DFT results

[hybrid DFT (HSE06)] cubic ordered Ga0.75Al0.25P (P-43m), Cu at the Al position, ordered alloy (remark: this method missed its lab check): upper limit of the stable charge-state range = 0.00 e, lowest stable charge state q = -2 e
[ωB97M-V/SMD//B3LYP-D4] reaction of HF with TaO(OH)2–OTaO(OH)2 (model compound for Ta2O5) that cleaves the Ta–O linkage in aqueous solution, with 4 extra explicit water molecules and 1 M etchant, route where the new group first attaches to the metal (remark: this method missed its lab check; the vibrations don't confirm a saddle; includes the metal's uptake of water; the metal may hold too few waters; forms with a further bridge, which can be much lower, were left out): G(TS3, Ta-O breaking) − ΣG(isolated reactants) at 25 °C = -71.5 kJ mol⁻¹
[HSE06 on r²SCAN geometries] amorphous Ga2O3, O atom (bonded to 3 Ga at 1.84 to 1.89 Å) (the 4th highest in coupling of 4 such), defect-free, quenched sample 5 (remark: such values missed their lab check; a learned potential made the glass): ¹⁷O QCC (C_Q) = 3.54 MHz
[HISS] near-interfacial H_i defect in the SiO2-on-4H-SiC(1-100) structure, 5.6 Å from interface 2 in a-SiO2, bonded to 1 O for q = +1 and to 1 O for q = -1 (remark: one site in one model; a metastable level in HSE06; the H stays a proton, with its electrons on the stack's own atoms; the same calculation in HSE06 missed its lab check): +1/0 trap level above the valence band edge of 4H-SiC = 3.23 eV